Simulation summary

Ca2CuZn4Ge3 (space group P-4m2) by DFT-HSE06 => DOS within ~0.4 eV of E_F 0.215 states/eV per atom
SnCu2MgSe4 (space group P-42m) by DFT-PBEsol => DOS within ~0.4 eV of E_F 0.233 states/eV per atom
MgLaNdCoCd (space group Pmmm), 1 + 1 superlattice by DFT-PBEsol => DOS within ~0.4 eV of E_F 1.827 states/eV per atom, spin polarization near the Fermi level 59.72 %, largest local spin magnetic moment μ_spin 3.075 μB
GaCo2Ge (space group Fm-3m) by optPBE-vdW => DOS within ~0.4 eV of E_F 0.547 states/eV per atom, spin polarization near the Fermi level 10.57 %, largest local spin magnetic moment μ_spin 0.638 μB